Q: What does HSE06 on r2SCAN+rVV10 geometries give for wurtzite AlN co-doped with Mg (16.7% of cation sites) and Hf (16.7% of cation sites) ((0001) film, equibiaxial strain +1%, one SQS realization (Al32Mg8Hf8N48), lowest unconstrained path found for polarization switching in 48 f.u.)?
A: The calculated bandgap (at the transition state) is 3.24 eV.

Task: estimate the binary-encounter-Bethe (BEB) theory on G0W0 levels//ωB97X-D3(BJ) result for gaseous MnO2F (name: fluorodioxomanganese) (remark: not checked against measurements; a ground state's spin is unsure).
Answer: total electron impact ionisation cross-section at 12 eV 0.00317 Å², total electron impact ionisation cross-section at 15 eV 0.266 Å², total electron impact ionisation cross-section at 20 eV 1.55 Å², total electron impact ionisation cross-section at 30 eV 3.67 Å², total electron impact ionisation cross-section at 50 eV 5.93 Å² and total electron impact ionisation cross-section at 70 eV 6.84 Å²

Q: What does rev-vdW-DF2 give for the band of the bend of OH bonded to Si (mixed with the Si-O stretch of OH bonded to Si; the lower in wavenumber of 2 such; 2 modes per cell) at the reacting site after the step O-H* + (O)2Hf(C5H5)(NMe2)* → (O)3Hf(C5H5)* + HNMe2 (earlier: HfCp(NMe2)3 binds at O-H and loses NMe2 as HNMe2, then the grafted group loses NMe2 as HNMe2 to another O-H) on OH-terminated amorphous SiO2 (4.1 OH nm⁻²) (slab model with a cell area of 1.5 nm²) (remark: such values missed their lab check in r2SCAN+rVV10; one small patch, and a learned potential made the glass; the product may have lower forms)?
A: The mean harmonic wavenumber weighted by IR intensity is 856 cm⁻¹.

Task: estimate the r2SCAN+rVV10 result for the cross-layer Te_SV_S complex in suspended monolayer 2H-MoS2 (remark: a lower bound, as the guest's own compounds aren't counted; not checked against measurements).
Answer: uncharged-defect formation energy (Mo-rich, μ_Te from solid Te) 1.48 eV and uncharged-defect formation energy (S-rich, μ_Te from solid Te) 4.26 eV

Task: estimate the r2SCAN on HSE06 geometries result for the Ga–Ti complex (Ga_Zr–Ti_Zr) in monoclinic ZrO2 (space group P2_1/c, #14) (charge 0, spin 1/2, about C1 symmetry, nucleus: Ti with 7 O at 1.85 to 2.48 Å, part of the defect, 1.96 Å from the atom with the most spin) (remark: a lower, rearranged state exists).
Answer: spin-up minus spin-down electron count in the atom's Voronoi cell -0.035 electrons

Q: What does ωB97M-V/SMD//B3LYP-D4 with no outer waters give for the aqueous conversion of [Ca(C6H6O7)(H2O)5] (dodecahedral, singlet, ligand bound by 1 alcohol OH and 2 carboxyl O, protonated at carboxyl O and coordinated alcohol O) to [Ca(C6H6O7)(H2O)6] (capped octahedral, singlet, ligand bound by 1 carboxyl O, protonated at alcohol O and carboxyl O) (balanced by liquid water; ligand, in any protonation state: citrate) (remark: not checked against measurements)?
A: The ΔG°(25 °C) is 17.3 kJ/mol.

Q: What does r2SCAN on r2SCAN+rVV10 geometries give for a surface Mo atom (bonded to 10 Mo, and to C of the adsorbate; 0.1 Å above the adsorbate-free surface's top heavy atom; one of 2 alike) beside intact adsorbed CH2 on bare Mo(110) (coverage 0.89 per nm²)?
A: The Bader atomic charge q(Mo) in the electronic ground state is 0.20 e and the QTAIM charge of Mo in the presence of the core hole, including the hole's charge is -0.24 e.

Task: estimate the HSE06 ΔSCF on r2SCAN geometries result for a Zn atom (neighbours O at 1.92, 1.98 and 1.99 Å; H at 1.63 Å; nearest metal In at 3.15 Å; 1.63 Å from the defect) at interstitial H (charge -1; as H on metal; nearest metals Zn at 1.6 Å, In at 1.9 Å, In at 2.3 Å, Zn at 3.0 Å and Zn at 3.5 Å) in amorphous 3:1:1 indium-gallium-zinc oxide (remark: not checked against measurements; a learned potential made the glass; usually not the lowest form at this charge; without the cell's charged background, about 0.2 eV higher per unit of positive charge).
Answer: zinc 2p core-level binding energy minus its mean value in the film without defects 0.11 eV

Q: What does optB88-vdW//rev-vdW-DF2 give for the N2H4* → NH2NH* + H* step on ruthenium(10-15) carrying 2.4 preadsorbed N,N'-dimethylacetamidinate (Me-amd) ligands per nm² (1.69 nm² cell, Me-amd: N,N'-dimethylacetamidinate) (remark: the same calculation in rev-vdW-DF2 missed its lab check on clean surfaces' barriers; the barrier may be too high, as the path starts above the reactants' lowest state; any barrier to entering the layer is left out)?
A: The apparent activation energy relative to the gas-phase reactant is -0.56 eV.

Task: estimate the ωB97X-D3(BJ) result for the gas-phase insertion MoCp2Cl2 + SiH2 → Mo(SiH2Cl)Cp2Cl (remark: spin-contaminated).
Answer: ΔS‡ (298 K, 1 bar, singlet path, vs. separated reactants) -170.0 J/(mol K) and ΔZPE‡ (singlet, relative to separated reactants) 6.7 kJ/mol

Task: estimate the r²SCAN result for an O atom (bonded to 3 Ga; 2.69 Å from the defect) (the lower in shift of 2 such) at an O vacancy (charge +2; the missing O was bonded to 3 Ga; nearest metals Ga at 1.9 Å, Ga at 2.4 Å, Ga at 2.7 Å, Ga at 3.0 Å and Ga at 3.2 Å) in Ga2O3 in the amorphous phase (remark: not checked against measurements; a learned potential made the glass; without the cell's charged background, about 0.2 eV higher per unit of positive charge; with the core hole its sign may differ).
Answer: initial-state contribution to the O 1s binding energy shift from the average over O atoms in the defect-free film 0.17 eV and initial-state chemical shift of the O 1s XPS binding energy from the same atom's defect-free value 0.41 eV

Task: estimate the RPBE result for a 3-atom Re cluster on bare WC(0001), ending in W (unreacted with the surface) (remark: the same calculation in r2SCAN+rVV10 missed its lab check).
Answer: ΔE(upright or heaped − flat-lying) 2.66 eV

Task: estimate the r²SCAN result for the S–vacancy complex (S_C–V_C) in 4H-SiC (hh configuration (hexagonal C site + hexagonal C site), total magnetic moment 1 μB for q = +1 and 0 μB for q = 0) (remark: such values missed their lab check).
Answer: free-to-bound emission linewidth at 0 K (electron capture in charge state +1) 0.38 eV and emission linewidth at 0 K for hole capture by the 0 charge state 0.35 eV

Task: estimate the RPBE//rev-vdW-DF2 result for the reaction Hf(N(CH3)2)3(Cp)* + H* → Hf(N(CH3)2)2(Cp)* + HN(CH3)2* on Hf/N-terminated HfN(100) (remark: a lower path, on which other bonds change too, may exist; only an estimate, as no saddle converged).
Answer: activation energy relative to the separately adsorbed reactants 1.98 eV

Q: What does rev-vdW-DF2 give for a 2-atom Nb cluster on the hydroxylated m-HfO2 (-111) surface, with terminal and bridging OH coverages of 2.3 and 2.3 nm⁻² (without surface reaction) (remark: the same calculation in r2SCAN+rVV10 missed its lab check; rests on an intact structure that is metastable against reacting with the surface; the heaped form may be barely stable, or a saddle)?
A: The ΔE(upright or heaped − flat-lying) is 1.88 eV.

Task: estimate the r²SCAN result for an O atom (bonded to 1 In and 2 Ga; 3.14 Å from the defect) at an O vacancy holding one H (charge -1; as H on metal; the missing O was bonded to 1 In and 2 Ga; nearest metals Ga at 1.5 Å, In at 1.6 Å, Ga at 2.3 Å, Ga at 3.3 Å and In at 3.4 Å) in amorphous In-Ga mixed oxide with a molar In-to-Ga ratio of 1:2 (remark: not checked against measurements; a learned potential made the glass; metals trap two of the electrons, and in HSE06 such forms are almost never as stable as charge +1; without the cell's charged background, about 0.2 eV higher per unit of positive charge; with the core hole its sign may differ).
Answer: initial-state contribution to the O 1s binding energy shift from the average over O atoms in the defect-free film 0.27 eV and initial-state chemical shift of the O 1s XPS binding energy from the same atom's defect-free value -0.26 eV

Task: estimate the HSE06 on r2SCAN geometries result for an In atom (with a share of the trapped electrons; neighbours O at 2.16, 2.18 and 2.19 Å; nearest metal In at 3.20 Å; 1.82 Å from the defect) at an O vacancy (charge 0; the missing O was bonded to 4 In; nearest metals In at 1.8 Å, In at 2.0 Å, In at 2.4 Å, In at 2.7 Å and In at 3.9 Å) in amorphous In-Ga-Zn oxide (In:Ga:Zn = 10:1:1) (remark: such values missed their lab check, which had only other elements; a learned potential made the glass).
Answer: nuclear quadrupole interaction constant C_Q(¹¹⁵In) -328 MHz and η (EFG) 0.49

Q: What does rev-vdW-DF2 give for the ALD surface step IrCl(CO)3* + Si* → Ir(CO)3* + SiCl* on Ir(111) with 7.8 nm⁻² of preadsorbed Si (periodic surface cell of 1.03 square nanometres) (remark: this method missed its lab check on clean surfaces' barriers; a bond is so stretched that an adsorbate may be little more than its pieces; it may split as it lands; the barrier may be far too high, as the path may not begin at the reactant's lowest pose; only an estimate, as no saddle converged)?
A: The activation energy relative to the separately adsorbed reactants is 0.82 eV.

Q: What does PBEsol ΔSCF on r2SCAN+rVV10 geometries give for a surface Si atom (bonded to 3 N, and to Cl of the adsorbate; 0.4 Å above the adsorbate-free surface's top heavy atom) beside reacted SiH2Cl2 (split into ClH2Si (on N) and Cl (on Si)) on clean (10-10) surface of β-Si3N4 (at a coverage of 0.76/nm²) (remark: its lab check passed, but had no case like this; other products may be lower)?
A: The Si 2p3/2 BE (vs. E_vac of the adsorbate-free surface, one-point calibration to experiment) is 107.95 eV and the Si 2p3/2 CLS relative to the substrate component is 0.68 eV.

Q: What does r²SCAN give for an O atom (bonded to 3 In and 1 Ga; 2.93 Å from the defect) at interstitial H (charge -1; as a hydroxyl; nearest metals In at 2.4 Å, In at 2.6 Å, In at 2.8 Å, In at 2.8 Å and In at 3.5 Å) in amorphous In-Ga oxide (In:Ga = 3:1) (remark: such values missed their lab check; a learned potential made the glass; it may ionize in a larger cell; metals trap two of the electrons, and in HSE06 such forms are almost never as stable as charge +1; includes a lasting rearrangement of the glass; the sign means little, as η is near 1)?
A: The ¹⁷O C_Q is -3.07 MHz and the η (EFG) is 0.97.

Q: What does PBEsol ΔSCF on r2SCAN geometries give for the C–Ta complex (C_O–Ta_Hf) in HfZrO4 (space group Pc, #7) (polar orthorhombic phase, Hf and Zr in alternate (001) planes, charge -1, on the O site with 2 Hf at 2.12 to 2.24 Å and 2 Zr at 2.15 to 2.26 Å, atom: Ta with 1 C at 1.94 Å and 6 O at 2.00 to 2.29 Å, part of the defect) (remark: such values missed their lab check, which had only other elements; the frozen core may make Ta's shifts 10 to 20% too large)?
A: The Ta 4f binding energy minus that of tantalum substituting for hafnium in charge state +1 is -1.73 eV.

Q: What does PBE0-D3(BJ)/SMD//B3LYP-D4 give for HF2⁻-induced cleavage of the In-O bond in the In(OH)2(H2O)-OSn(OH)3 cluster model of an In, Ga, Zn or Sn oxide (e.g. IGZO or ITO), in aqueous solution (3 additional explicit water molecules, 1 M etchant, alternative to the lowest pathway found, incoming group binds to the metal first) (remark: this method missed its lab check; the metal has fewer neighbors than in many solids, so may react far more easily than its film; the metal may hold too few waters; ωB97M-V's barriers on metals are below measured ones; forms with a further bridge, which can be much lower, were left out)?
A: The ΔG‡ at 25 °C (maximum rise in G from the reactants or any prior minimum) is 52.1 kJ/mol.

Task: estimate the r2SCAN on r2SCAN+rVV10 geometries result for an F atom (bonded to Si of the surface) of adsorbed atomic F on Si(100)-(2×1) with the dangling bond of every dimer atom saturated by one H (at a coverage of 0.85/nm²) (remark: a bond of the surface opens).
Answer: Bader atomic charge q(F) in the electronic ground state -0.87 e, QTAIM charge of F in the presence of the core hole, including the hole's charge -0.06 e and increase in the adsorbate's Bader electron population with the core hole (an overestimate of the charge transfer) 0.19

Q: What does r2SCAN-D4/SMD//B3LYP-D4 give for the aqueous cleavage of the Si-Si bond of Si(OH)F-Si on an edge of a ten-atom cage cut from silicon and capped with H, as on a (100) face (a cluster model of silicon) by OH⁻ with N(CH3)4⁺ (3 further explicit waters, etchant at 1 mol/L, its parts already together, associative path) (remark: this method missed its lab check)?
A: The free energy of the product complex with respect to the isolated reactants at 25 °C is -114.3 kJ/mol.